Simulation summary

cesium silver niobium sulfide Cs2AgNbS4 in Fddd, No. 70, (010) face, film thickness 14.1 Å by r²SCAN => electron affinity (EA) 2.78 eV
PtS2Cl2 in C2/m, No. 12, 2D sheet, 3-layer stack by DFT-LDA => electron affinity (EA) 6.27 eV
(110) KIn2ClBr2 surface in I4/mmm, No. 139, film thickness 9.6 Å by r²SCAN => electron affinity (EA) 2.46 eV
Pb3S2Se in Immm, (100) surface, 10.5 Å film by HSE => electron affinity (EA) 4.17 eV
(110) CdHgSeTe surface in Pmc2_1, No. 26, film thickness 7.7 Å by BEEF-vdW => electron affinity (EA) 4.52 eV
cadmium zinc sulfide Cd2Zn3S5 in Cm, No. 8, (010) face, film thickness 5.8 Å by r²SCAN => electron affinity (EA) 3.64 eV
(100) RbNa2SbO4 surface in I-42m, No. 121, film thickness 8.9 Å by HSE => electron affinity (EA) 3.14 eV
potassium lithium zinc telluride KLiZnTe2 in C2/m, No. 12, (100) face, film thickness 18.0 Å by r²SCAN => electron affinity (EA) 2.36 eV
cesium rhodium oxide Cs4RhO4 in I4/m, No. 87, (100) face, film thickness 17.2 Å by HSE (remark: not the ground state) => electron affinity (EA) 0.96 eV
HfSnPtSe6 in Cm, sheet, 2 layers by rVV10 (remark: doubtful) => electron affinity (EA) 4.99 eV
tin sulfide SnS2, 2D sheet by rSCAN => electron affinity (EA) 5.21 eV
lead cadmium telluride Pb4CdTe5, (100)-oriented film, slab thickness ca. 8 Å, Miller indices {322} in the underlying cubic lattice, Se substitution at the outermost Te positions by GGA-PBEsol => electron affinity (EA) 4.11 eV
K2CuO2 in I4/mmm, (110) surface, 10.9 Å film by HSE => electron affinity (EA) 2.87 eV
lead iron tantalum oxide Pb2FeTaO6 in I4/m, No. 87, (100) face, film thickness 5.6 Å by HSE (remark: not the ground state) => electron affinity (EA) 1.99 eV
ZrSHCl in R3m, No. 160, 2D sheet, 1 monolayer by r²SCAN+D3(BJ) (remark: doubtful) => electron affinity (EA) 4.51 eV
GeBiSbTe4 in C2/m, sheet, 2 layers by r²SCAN+rVV10 => electron affinity (EA) 4.22 eV
CsAgBr2, (100) film, about 10 Å thick by PBEsol+D3(BJ) => electron affinity (EA) 2.94 eV
MnSn2O2Cl2, Te_Cl in a sheet, substitution level 1/10 by HSE (remark: not the ground state) => electron affinity (EA) 4.95 eV
Bi2Sb2S3Te3 in Pm, No. 6, 2D sheet, 1 monolayer by HSE06+D3(BJ) => electron affinity (EA) 4.48 eV
(10-10) Al3As2Sb surface in P6_3mc, No. 186, film thickness 10.7 Å by WC => electron affinity (EA) 3.95 eV
sodium lithium zinc telluride NaLiZnTe2 in P3m1, No. 156, (11-20) face, film thickness 8.8 Å by DFT-LDA => electron affinity (EA) 3.49 eV
(11-20) CaZnSbH surface in R-3m, No. 166, film thickness 10.8 Å by optB88-vdW => electron affinity (EA) 3.04 eV
SrSeO3 in P21/m, (001) surface, 6.2 Å film by r²SCAN => electron affinity (EA) 0.93 eV
(10-10) Cd5ZnS2Se4 surface in P31m, No. 157, film thickness 12.6 Å by HSE => electron affinity (EA) 4.02 eV
(10-10) 2H-CuAlO2 surface, film thickness 4.9 Å by N12-SX => electron affinity (EA) 2.32 eV
MgZn3SSe3 in Cm, (010) surface, 10.0 Å film by GGA-PBEsol => electron affinity (EA) 3.70 eV
yttrium gold oxide YAuO2 in P6_3/mmc, No. 194, (10-10) face, film thickness 12.2 Å by r²SCAN => electron affinity (EA) 2.62 eV
lithium scandium iodide LiScI4 in C2/m, No. 12, 2D sheet, 2-layer stack by r²SCAN+D3(BJ) => electron affinity (EA) 4.54 eV
(110) Al2GeS surface in I-42d, No. 122, film thickness 3.9 Å by WC => electron affinity (EA) 3.79 eV
lithium tin fluoride Li2SnF6 in P4_2/mnm, No. 136, (001) face, film thickness 13.8 Å by HSE => electron affinity (EA) 2.60 eV
(11-20) InB3N4 surface in P3m1, No. 156, film thickness 5.5 Å by HSE (remark: doubtful: the cells may differ in a second way, such as a distortion that only some of them made, so their differences needn't come from the stated change) => electron affinity (EA) 3.68 eV
Ge2O3, sheet by DFT-LDA => electron affinity (EA) 2.29 eV